crystal & space group & case & method & remark & result \\
\hline
CuNbO3 & C2/m & holes & HSE06+SOC & The holes are so heavy that they may hop rather than move in bands, which the calculation assumes & Seebeck coefficient at 600 K and a carrier concentration of 1e+18 cm⁻³ 826 uV/K; Seebeck coefficient at 600 K and a carrier concentration of 1e+19 cm⁻³ 628 uV/K; Seebeck coefficient at 600 K and a carrier concentration of 1e+20 cm⁻³ 429 uV/K; Seebeck coefficient at 600 K and a carrier concentration of 1e+21 cm⁻³ 229 uV/K \\
scandium sesquiselenide & R3̄ & hole carriers & r2SCAN+SOC & The undoped crystal's own electrons and holes change the coefficient by 10 μV/K or more up to 10¹⁸ per cm³ at 900 K, and the second set's often at heavier doping and lower temperature too. Those values hang on the gap, and on giving electrons and holes the same relaxation time. r2SCAN usually makes a gap too narrow. HSE06 gives these bands a gap of 1.68 eV & Seebeck coefficient at 600 K and a carrier concentration of 1e+18 cm⁻³ 528 uV/K; Seebeck coefficient at 600 K and a carrier concentration of 1e+19 cm⁻³ 334 uV/K; Seebeck coefficient at 600 K and a carrier concentration of 1e+20 cm⁻³ 166 uV/K; Seebeck coefficient at 600 K and a carrier concentration of 1e+21 cm⁻³ 63 uV/K \\
chalcopyrite SnBeP₂ & - & electrons in the conduction band & HSE06+SOC & - & Seebeck coefficient at 600 K and a carrier concentration of 1e+18 cm⁻³ -561 uV/K; Seebeck coefficient at 600 K and a carrier concentration of 1e+19 cm⁻³ -364 uV/K; Seebeck coefficient at 600 K and a carrier concentration of 1e+20 cm⁻³ -182 uV/K; Seebeck coefficient at 600 K and a carrier concentration of 1e+21 cm⁻³ -84 uV/K \\
HgGeTe & P3m1 & electrons in the conduction band & r2SCAN+SOC & The undoped crystal's own electrons and holes change the coefficient by 10 μV/K or more up to 10²¹ per cm³ at 300 K, up to 10²¹ at 600 K and up to 10²¹ at 900 K, and the second set's often at heavier doping and lower temperature too. Those values hang on the overlap, and on giving electrons and holes the same relaxation time. r2SCAN can close a real gap. HSE06 gives these bands no gap & Seebeck coefficient at 600 K and a carrier concentration of 1e+18 cm⁻³ -11 uV/K; Seebeck coefficient at 600 K and a carrier concentration of 1e+19 cm⁻³ -11 uV/K; Seebeck coefficient at 600 K and a carrier concentration of 1e+20 cm⁻³ -11 uV/K; Seebeck coefficient at 600 K and a carrier concentration of 1e+21 cm⁻³ -10 uV/K \\
SrLa4ON4 & I4/m & electrons & r2SCAN+SOC & The undoped crystal's own electrons and holes change the coefficient by 10 μV/K or more up to 10¹⁸ per cm³ at 600 K and up to 10¹⁹ at 900 K, and the second set's often at heavier doping and lower temperature too. Those values hang on the gap, and on giving electrons and holes the same relaxation time. r2SCAN usually makes a gap too narrow. HSE06 gives these bands a gap of 1.31 eV & Seebeck coefficient at 600 K and a carrier concentration of 1e+18 cm⁻³ -593 uV/K; Seebeck coefficient at 600 K and a carrier concentration of 1e+19 cm⁻³ -407 uV/K; Seebeck coefficient at 600 K and a carrier concentration of 1e+20 cm⁻³ -218 uV/K; Seebeck coefficient at 600 K and a carrier concentration of 1e+21 cm⁻³ -66 uV/K \\
HgAs₂ & P3̄m1 & electrons in the conduction band & HSE06+SOC & - & Seebeck coefficient at 600 K and a carrier concentration of 1e+18 cm⁻³ -122 uV/K; Seebeck coefficient at 600 K and a carrier concentration of 1e+19 cm⁻³ -279 uV/K; Seebeck coefficient at 600 K and a carrier concentration of 1e+20 cm⁻³ -157 uV/K; Seebeck coefficient at 600 K and a carrier concentration of 1e+21 cm⁻³ -61 uV/K \\
SnBiAgS₃ & P2₁/m & electrons in the conduction band & r2SCAN+SOC & The undoped crystal's own electrons and holes change the coefficient by 10 μV/K or more up to 10¹⁸ per cm³ at 900 K, and the second set's often at heavier doping and lower temperature too. Those values hang on the gap, and on giving electrons and holes the same relaxation time. r2SCAN usually makes a gap too narrow. HSE06 gives these bands a gap of 1.23 eV & Seebeck coefficient at 600 K and a carrier concentration of 1e+18 cm⁻³ -650 uV/K; Seebeck coefficient at 600 K and a carrier concentration of 1e+19 cm⁻³ -453 uV/K; Seebeck coefficient at 600 K and a carrier concentration of 1e+20 cm⁻³ -262 uV/K; Seebeck coefficient at 600 K and a carrier concentration of 1e+21 cm⁻³ -105 uV/K \\
ReNa₅O₆ & C2/m & electrons in the conduction band & r2SCAN+SOC & - & Seebeck coefficient at 600 K and a carrier concentration of 1e+18 cm⁻³ -758 uV/K; Seebeck coefficient at 600 K and a carrier concentration of 1e+19 cm⁻³ -560 uV/K; Seebeck coefficient at 600 K and a carrier concentration of 1e+20 cm⁻³ -362 uV/K; Seebeck coefficient at 600 K and a carrier concentration of 1e+21 cm⁻³ -170 uV/K \\
InPO4 & Pnma & electrons & r2SCAN+SOC & - & Seebeck coefficient at 600 K and a carrier concentration of 1e+18 cm⁻³ -470 uV/K; Seebeck coefficient at 600 K and a carrier concentration of 1e+19 cm⁻³ -275 uV/K; Seebeck coefficient at 600 K and a carrier concentration of 1e+20 cm⁻³ -107 uV/K \\
nadorite (PbSbO₂Cl) & - & electrons in the conduction band & r2SCAN+SOC & - & Seebeck coefficient at 600 K and a carrier concentration of 1e+18 cm⁻³ -456 uV/K; Seebeck coefficient at 600 K and a carrier concentration of 1e+19 cm⁻³ -262 uV/K; Seebeck coefficient at 600 K and a carrier concentration of 1e+20 cm⁻³ -101 uV/K \\
TiSrGe₂O₇ & C2 & hole carriers & HSE06+SOC & - & Seebeck coefficient at 600 K and a carrier concentration of 1e+18 cm⁻³ 769 uV/K; Seebeck coefficient at 600 K and a carrier concentration of 1e+19 cm⁻³ 571 uV/K; Seebeck coefficient at 600 K and a carrier concentration of 1e+20 cm⁻³ 374 uV/K; Seebeck coefficient at 600 K and a carrier concentration of 1e+21 cm⁻³ 190 uV/K \\
TaInMg₂O₆ & R3 & hole carriers & r2SCAN+SOC & - & Seebeck coefficient at 600 K and a carrier concentration of 1e+18 cm⁻³ 825 uV/K; Seebeck coefficient at 600 K and a carrier concentration of 1e+19 cm⁻³ 627 uV/K; Seebeck coefficient at 600 K and a carrier concentration of 1e+20 cm⁻³ 429 uV/K; Seebeck coefficient at 600 K and a carrier concentration of 1e+21 cm⁻³ 236 uV/K \\
Zn₃GeF₈ & Cm & hole carriers & r2SCAN+SOC & - & Seebeck coefficient at 600 K and a carrier concentration of 1e+18 cm⁻³ 733 uV/K; Seebeck coefficient at 600 K and a carrier concentration of 1e+19 cm⁻³ 535 uV/K; Seebeck coefficient at 600 K and a carrier concentration of 1e+20 cm⁻³ 336 uV/K; Seebeck coefficient at 600 K and a carrier concentration of 1e+21 cm⁻³ 138 uV/K \\
AlMg₂AgTe₄ & I4̄2m & electrons in the conduction band & HSE06+SOC & - & Seebeck coefficient at 600 K and a carrier concentration of 1e+18 cm⁻³ -362 uV/K; Seebeck coefficient at 600 K and a carrier concentration of 1e+19 cm⁻³ -179 uV/K; Seebeck coefficient at 600 K and a carrier concentration of 1e+20 cm⁻³ -95 uV/K \\
orthorhombic perovskite lanthanum indium oxide & - & electrons in the conduction band & HSE06+SOC & - & Seebeck coefficient at 600 K and a carrier concentration of 1e+18 cm⁻³ -476 uV/K; Seebeck coefficient at 600 K and a carrier concentration of 1e+19 cm⁻³ -281 uV/K; Seebeck coefficient at 600 K and a carrier concentration of 1e+20 cm⁻³ -112 uV/K \\
AgGaTe2 & P-4m2 & electrons & r2SCAN+SOC & The undoped crystal's own electrons and holes change the coefficient by 10 μV/K or more up to 10¹⁸ per cm³ at 300 K, up to 10¹⁹ at 600 K and up to 10¹⁹ at 900 K, and the second set's often at heavier doping and lower temperature too. Those values hang on the gap, and on giving electrons and holes the same relaxation time. r2SCAN usually makes a gap too narrow. HSE06 gives these bands a gap of 0.31 eV & Seebeck coefficient at 600 K and a carrier concentration of 1e+18 cm⁻³ -110 uV/K; Seebeck coefficient at 600 K and a carrier concentration of 1e+19 cm⁻³ -161 uV/K; Seebeck coefficient at 600 K and a carrier concentration of 1e+20 cm⁻³ -104 uV/K \\
BeCdS₂ & I4̄2d & electrons in the conduction band & r2SCAN+SOC & - & Seebeck coefficient at 600 K and a carrier concentration of 1e+18 cm⁻³ -426 uV/K; Seebeck coefficient at 600 K and a carrier concentration of 1e+19 cm⁻³ -234 uV/K; Seebeck coefficient at 600 K and a carrier concentration of 1e+20 cm⁻³ -85 uV/K \\
InP3 & R-3m & electrons & HSE06+SOC & - & Seebeck coefficient at 600 K and a carrier concentration of 1e+18 cm⁻³ 14 uV/K; Seebeck coefficient at 600 K and a carrier concentration of 1e+19 cm⁻³ 14 uV/K; Seebeck coefficient at 600 K and a carrier concentration of 1e+20 cm⁻³ 8 uV/K; Seebeck coefficient at 600 K and a carrier concentration of 1e+21 cm⁻³ -19 uV/K \\
layered lithium cobalt dioxide & R3̄m & hole carriers & r2SCAN+U+SOC & - & Seebeck coefficient at 600 K and a carrier concentration of 1e+18 cm⁻³ 841 uV/K; Seebeck coefficient at 600 K and a carrier concentration of 1e+19 cm⁻³ 643 uV/K; Seebeck coefficient at 600 K and a carrier concentration of 1e+20 cm⁻³ 444 uV/K; Seebeck coefficient at 600 K and a carrier concentration of 1e+21 cm⁻³ 246 uV/K \\
AlZn₂AgS₄ & I4̄2m & hole carriers & HSE06+SOC & - & Seebeck coefficient at 600 K and a carrier concentration of 1e+18 cm⁻³ 777 uV/K; Seebeck coefficient at 600 K and a carrier concentration of 1e+19 cm⁻³ 579 uV/K; Seebeck coefficient at 600 K and a carrier concentration of 1e+20 cm⁻³ 384 uV/K; Seebeck coefficient at 600 K and a carrier concentration of 1e+21 cm⁻³ 201 uV/K \\
Be₂CaAs₂ & P3̄m1 & electrons in the conduction band & HSE06+SOC & - & Seebeck coefficient at 600 K and a carrier concentration of 1e+18 cm⁻³ -670 uV/K; Seebeck coefficient at 600 K and a carrier concentration of 1e+19 cm⁻³ -472 uV/K; Seebeck coefficient at 600 K and a carrier concentration of 1e+20 cm⁻³ -275 uV/K; Seebeck coefficient at 600 K and a carrier concentration of 1e+21 cm⁻³ -94 uV/K \\
InSb₂S₄F & C2/m & electrons in the conduction band & HSE06+SOC & - & Seebeck coefficient at 600 K and a carrier concentration of 1e+18 cm⁻³ -514 uV/K; Seebeck coefficient at 600 K and a carrier concentration of 1e+19 cm⁻³ -319 uV/K; Seebeck coefficient at 600 K and a carrier concentration of 1e+20 cm⁻³ -143 uV/K; Seebeck coefficient at 600 K and a carrier concentration of 1e+21 cm⁻³ -58 uV/K \\
lanthanum sulfofluoride & P4/nmm & hole carriers & HSE06+SOC & - & Seebeck coefficient at 600 K and a carrier concentration of 1e+18 cm⁻³ 694 uV/K; Seebeck coefficient at 600 K and a carrier concentration of 1e+19 cm⁻³ 496 uV/K; Seebeck coefficient at 600 K and a carrier concentration of 1e+20 cm⁻³ 302 uV/K; Seebeck coefficient at 600 K and a carrier concentration of 1e+21 cm⁻³ 137 uV/K \\
SrBa₂O₃ & Fddd & electrons in the conduction band & r2SCAN+SOC & - & Seebeck coefficient at 600 K and a carrier concentration of 1e+18 cm⁻³ -608 uV/K; Seebeck coefficient at 600 K and a carrier concentration of 1e+19 cm⁻³ -410 uV/K; Seebeck coefficient at 600 K and a carrier concentration of 1e+20 cm⁻³ -218 uV/K; Seebeck coefficient at 600 K and a carrier concentration of 1e+21 cm⁻³ -63 uV/K \\